Within r²SCAN+rVV10, the H adatom defect in free-standing monolayer phosphorene (remark: such values missed their lab check) is found to have a (0/+) defect level above the top of the valence band of 0.37 eV, a (0/+) defect level below the bottom of the conduction band of 0.67 eV, an absolute (+1/0) transition level (vacuum level = 0) of -4.83 eV, a (-/0) defect level above the top of the valence band of 1.06 eV, a (-/0) defect level below the bottom of the conduction band of -0.03 eV and an absolute (0/-1) transition level (vacuum level = 0) of -4.14 eV.
Within PBEsol on rescaled r²SCAN geometries, Ta₂C (ditantalum carbide) (P3̄m1) is found to have an E_f of -0.66 eV/atom. As measured, Ta2C (cph metal sublattice) has a formation enthalpy of -210 kJ/mol (298 K).
gaseous TaBr was studied in r²SCAN-D4//PBE0-D3(BJ) (remark: spin-orbit coupling is treated only roughly; a ground state's spin is unsure), where its energy of the quintet relative to the triplet equals -6.6 kJ/mol and its energy of the BS singlet above the triplet equals 20.6 kJ mol⁻¹.
The initial uptake of GeH4 with no inhibitor on bare Ge(100), with buckled dimers (p(2×2)) versus amorphous SiO2 with 4.1 OH per nm² (precursor at 10 Pa) was studied in transition-state theory on HSE06-D3(BJ)//r²SCAN+rVV10 (no better than guessing on published processes) (remark: r2SCAN+rVV10 missed its lab check on sticking probabilities; first steps on ideal surfaces, not a film's selectivity; one patch of a glass that a learned potential made; the limits are for a further step that takes 1 s or no time; the reference surface relaxed to a lower form; the slab has a lower form; this approach missed its lab check on selectivity; uptake on bare Ge may be too low), where its lower limit of log₁₀[r_uptake(bare Ge)/r_uptake(SiO₂)] at 500 °C equals 7.1, its lower limit of log₁₀[r_uptake(bare Ge)/r_uptake(SiO₂)] at 600 °C equals 4.9, its upper-bound log10 relative uptake rate on clean, unpassivated Ge with respect to SiO₂ at 500 °C equals 8.5 and its upper-bound log10 relative uptake rate on clean, unpassivated Ge with respect to SiO₂ at 600 °C equals 7.6.
Within DD-PBE0 on HSE06 geometries, the point defect Oᵢ in 4H-carborundum (P6₃mc) (4H polytype, charge +1, spin 1/2, about Cs symmetry, nucleus: C with 4 Si at 1.86 to 1.93 Å, 3.07 Å from the atom with the most spin, mean of 2 alike) is found to have an isotropic ¹³C hyperfine coupling constant of 6.89 MHz, a dipolar part of the ¹³C hyperfine interaction, (A∥ − A_iso)/2 of 1.86 MHz and a Voronoi spin population of the atom of 0.016 electrons.
Within ωB97M-V//ωB97X-D3(BJ), the reaction CH₄(g) + e⁻ → CH₃⁺(g) + H(g) + 2e⁻ is found to have a thermodynamic threshold energy at 0 K of 14.19 eV.
Within HSE06+rVV10 on r²SCAN+rVV10 geometries, one Pt adatom on free-standing graphene containing a V3 triple vacancy (remark: the same calculation in r2SCAN+rVV10 missed its lab check) is found to have a binding energy at the global-minimum site with respect to the free atom, positive if bound of 8.63 eV and an energy change from an adatom on the pristine sheet to the most stable site of -7.03 eV.
Within HSE06, Ge substituting for Ga, with H added, near the a-SiO₂/a-InGaZnO₄ interface (at a depth of 2.5 Å in amorphous InGaZnO₄ from interface 1) (remark: one site in one model; not checked against measurements) is found to have an E_bind of H (isolated-atom reference, positive = stable against loss of the atom), EF at the amorphous InGaZnO₄ VBM of 5.19 eV, a binding energy Eb referenced to an isolated H atom, positive for a bound state, for the Fermi level at the middle of the amorphous InGaZnO₄ band gap of 3.88 eV and a binding energy of H relative to a free H atom (positive if bound), Fermi level at the CBM of amorphous InGaZnO₄ of 2.57 eV.
Within r2SCAN, an O atom (neighbours Zn at 2.00 Å (which has 4 O), In at 2.10 Å (5 O), Ga at 2.16 Å (5 O), In at 2.19 Å (5 O); 2.13 Å from the defect) at an O vacancy holding one H (charge +1; as H on metal; the missing O was bonded to 1 In, 2 Ga and 1 Zn; nearest metals Ga at 1.8 Å, Zn at 2.1 Å, In at 2.3 Å, Ga at 2.3 Å and Ga at 3.4 Å) in amorphous InGaZnO4 (remark: not checked against measurements; a learned potential made the glass; without the cell's charged background, about 0.2 eV higher per unit of positive charge; with the core hole its sign may differ) is found to have an O 1s binding energy shift in the initial-state approximation, relative to the O mean in the pristine film of 0.86 eV and an initial-state ΔBE(O 1s) vs. the same atom without the defect of 1.08 eV.
Within RPBE, an adsorbed aluminum cluster of 3 atoms on the clean Ti-terminated TiN(111) surface (putative global minimum, unreacted with the surface) (remark: the same calculation in r2SCAN+rVV10 missed its lab check; the slab's magnetism may be an artefact) is found to have an excess energy per atom relative to the bulk metal of -0.46 eV and a binding energy per atom relative to free atoms (positive = bound) of 3.62 eV.
Ge6 Rh7 Sc4 (Im3̄m) (DFT-r2SCAN optimised crystal structure) was studied in LAK, where its ρ₀λ figure of merit in the constant-mean-free-path approximation equals 20.9 ×10⁻¹⁶ Ω m².
Within HSE06, As on Si's site next to interstitial H in alpha-quartz SiO2 (P3221) (charge -1, spin 1/2, about C1 symmetry, nucleus: O with 1 Si at 1.58 Å and 1 As at 1.92 Å, 1.92 Å from the atom with the most spin) (remark: this charge is never the stable one) is found to have a smallest-magnitude principal value of the ¹⁷O hyperfine tensor of -0.13 MHz, a ¹⁷O principal hyperfine coupling constant (middle by magnitude) of 1.27 MHz, a principal component of A(¹⁷O) with the largest absolute value of -42.6 MHz and a core spin-polarisation contribution to A_iso(¹⁷O) of 11.1 MHz.
gaseous CH2FI (name: fluoroiodomethane) was studied in r²SCAN-D4//ωB97X-D3(BJ) (remark: not checked against measurements), where its electron affinity (adiabatic, anion in loosely held pieces) equals 1.11 eV.
Within ωB97M-V//ωB97X-D3(BJ), gaseous SO(OH) (name: hydroxooxosulfur) is found to have a cation relaxation energy (E_relaxed − E_neutral geometry) of -0.42 eV and a ΔE_relax (anion, neutral geometry → anion geometry) of -0.45 eV.
Within r²SCAN+rVV10, one yttrium atom on an unsupported GaS monolayer with one sulfur vacancy on the upper side (adsorption site on approach from below) (remark: this method missed its lab check) is found to have a height relative to the layer mid-plane (negative below) of -3.59 angstrom.
Within optB88-vdW//rev-vdW-DF2, CCCHCO(a) → CHCC(a) + CO(a) on the ruthenium (101̄1) surface (remark: the same calculation in rev-vdW-DF2 missed its lab check) is found to have an activation energy from the adsorbed reactant of 0.54 eV.
Within rev-vdW-DF2, the bond scission of adsorbed RhO(CH₂CHCHCH₂) that gives Rh(CH₂CHCHCH₂)* and O* on rhodium (211) is found to have a d(Rh–O) at the transition state for the bond being cleaved of 2.41 angstrom, a ν_imag of the transition state (magnitude, slab frozen) of 147 cm-1, a net Bader charge of the adsorbate at the transition state of -0.66 e and a ZPVE correction to the forward barrier height of -0.01 eV.
Within RPBE, diffusion of the Si self-interstitial along the coincidence interface of Si-terminated CoSi2(111) with Ru(0001) (7:13 coincidence cell, rotation angle 5.2°, Ru strained by 2% and 2%) (remark: the same calculation in r2SCAN missed its lab check; an idealized interface; metastable, as the host can rebuild around the defect; the defect's lowest form includes an antisite, and might come apart) is found to have an Em along [1̄01] of 1.82 eV, an Em along [12̄1] of 1.82 eV, a lowest-direction migration energy relative to bulk of -0.79 eV and a migration barrier in the easiest direction minus the bulk's, plus the segregation energy of -2.29 eV.
wurtzite-type AlN with zinc substituted on 25% and tungsten on 8.33% of the cation sites (σ = 0, monodomain, single SQS configuration, Al₃₂Zn₁₂W₄N₄₈) was studied in r²SCAN+rVV10 (remark: this method missed its lab check; the gap is narrow, which makes responses unsure), where its d33 equals 5.9 pm/V, its d31 equals -2.3 pm/V, its d15 equals -3.0 pm/V and its effective piezoelectric coefficient d33,f of a clamped film along c equals 4.35 pm/V.
the gas-phase dissociative ionization e⁻ + InF3(NCMe) → InF2(NCMe)⁺ + F + 2 e⁻ (NCMe: acetonitrile) was studied in ωB97M-V//ωB97X-D3(BJ) (remark: not checked against measurements), where its thermodynamic threshold energy at 0 K equals 11.89 eV.
AlEt3 adsorbed on bare Ni(111) (not dissociated, surface concentration 1.20E14 cm-2) was studied in r²SCAN+rVV10 (remark: at best metastable, as a reacted form is lower in r2SCAN+rVV10), where its surface deformation energy equals 0.28 eV, its deformation energy of the adsorbate equals 2.66 eV, its E_int between the deformed adsorbate and surface equals -5.11 eV and its dispersion component of the adsorption energy from the nonlocal correlation functional equals -0.84 eV.
Within optB88-vdW//rev-vdW-DF2, the reaction C2H4* → CH2CH* + H* on Co/Si-terminated CoSi(100) (remark: the same calculation in rev-vdW-DF2 missed its lab check) is found to have an activation energy from the adsorbed reactant of 1.11 eV and an ETS − E(gas-phase reactant) of -0.16 eV.
a short-circuited TaN(001)/Hf₀.₅Zr₀.₅O₂(001)/TaN(001) heterostructure with Hf₀.₅Zr₀.₅O₂ in the polar orthorhombic phase (Pca2_1) (NaCl-type TaN strained onto a cation-ordered film of 8 cation planes, sharp-interface monodomain model, polarization relative to the cubic CaF₂-type structure) was studied in LDA on r²SCAN+rVV10 geometries (remark: not checked against measurements; the electrode is strained by up to 6.9%), where its normal component of the electric field within the film (negative if directed against the polarisation) equals -1.5 MV/cm.
thermal ALD of TiAl on Al-terminated γ-TiAl(110) from Ti(C6H6)2, then AlI3, then H2 (doses: 10 Pa for 2 s then 100 Pa for 10 s then 100 Pa for 10 s, with 5 s purges) was studied in a mean-field microkinetic model on optB88-vdW//rev-vdW-DF2 (worse than guessing on published processes) (remark: this model missed its lab check; the model has no sink for the precursor's carbon, so any that stays limits growth; saturation is unsure, as dense layers rebuild the surface; no growth of TiAl, with solid TiC favoured; that may be false, as this functional puts deposition too far uphill; not yet steady; the lack of growth may be false, as a ligand can't leave in the model), where its net growth per cycle (GPC) of Al at 100 °C equals 0.0096 atoms/nm², its net growth per cycle (GPC) of Ti at 100 °C equals -0.0081 atoms/nm², its net growth per cycle (GPC) of Al at 200 °C equals -0.012 atoms/nm² and its net growth per cycle (GPC) of Ti at 200 °C equals -0.012 atoms/nm².
the gas-phase dissociative electron attachment e⁻ + YCl2(OMe) → YCl2⁻ + OCH3 was studied in CCSD(T)//ωB97X-D3(BJ) (remark: not checked against measurements), where its thermodynamic threshold energy at 0 K equals 3.52 eV.
Within PBEsol on r²SCAN+rVV10 geometries, a free-standing (001) film of 4 cation layers cut from polar orthorhombic (Pca21) Hf0.5Zr0.5O2 (polar axis c, Hf and Zr in alternate planes, with 2 H2O taken up on each face per 26 Å² cell, faces named by its polarization as cut) (remark: not checked against measurements; the film left that phase as it relaxed, and what it became depends on the search; sensitive to the arrangement of H) is found to have an E_vac at the face with positive polarisation charge referenced to E_vac at the face with negative polarisation charge of 0.01 eV.
the isolated neutral Ba–Bi diatomic system (lowest state found, E(AB) − E(A) − E(B)) was studied in scalar-relativistic Hartree-Fock (remark: not checked against measurements), where its two-body interaction energy at 0.9 Å separation equals 640.7 eV, its two-body interaction energy at 1 Å separation equals 414.2 eV and its two-body interaction energy at 1.1 Å separation equals 274.6 eV.
The reaction Zr-O + H2O → Zr-OH + H-O of one molecule with one Zr-O bond in amorphous Zr2Al2O7 (at one 2.18 Å bond picked for a low transition state, with the attacked Zr bonded to 6 O, and the leaving O to 3 Zr at angles of 104° and 133° to the bond) was studied in PBE0-D3(BJ) on r²SCAN+rVV10 geometries (remark: not checked against measurements; a learned potential made the glass; other bonds change too; the search is unsure in glasses with a metal), where its energy of the pre-reaction complex relative to the gas-phase molecule and the bare glass equals -0.03 eV.
antipolar orthorhombic (Pbca) HfO2 with Sr on 3.12% of the cation sites and compensating vacancies on 1.56% of the O sites (clamped to the polar phase's (111) plane at +3% biaxial strain, in its own lowest orientation, one quasi-random Hf31SrO63 cell) was studied in r2SCAN (remark: not checked against measurements), where its shortest pseudocubic lattice parameter equals 5.105 angstrom, its second-longest pseudocubic lattice parameter equals 5.140 angstrom and its longest edge of the pseudocubic cell equals 5.310 angstrom.
*CH₃CHC → *CH₂CHC + *H on C54-TiSi₂(111) (Si-terminated) was studied in rev-vdW-DF2, where its d(C–H) at the transition state for the bond being cleaved equals 1.60 angstrom, its ν_imag of the transition state (magnitude, slab frozen) equals 883 cm-1, its net Bader charge of the adsorbate at the transition state equals -1.92 e and its ZPVE correction to the forward barrier height equals -0.21 eV.
Within r²SCAN+rVV10, the ligand transfer F* + Hhfac → hfac* + HF, which hands hfac to a top Mg atom (originally bonded to 5 F) on (110) surface of MgF₂ (1.58 nm² surface cell) (remark: the saddle covers only part of the step) is found to have a net Bader charge on the reacting F atom at the saddle point of -0.86 e and a net Bader charge on the reacting H atom at the saddle point of 0.69 e.
One H2 molecule in Al₂SiO₅ (amorphous) (transition state at the bottleneck of one cell, in a ring of 3 Al, 3 Si and 6 O atoms, centered 1.74 Å from the nearest atom of the unperturbed glass, shortest contact H–O 2.06 Å) was studied in r²SCAN+rVV10 (remark: a learned potential made the glass), where its net charge of the molecule from Bader analysis equals -0.01 e, its molecular bond distance d_mol equals 0.742 angstrom, its largest shift in position of a host atom equals 0.66 angstrom and its strain energy of the glass network equals 0.35 eV.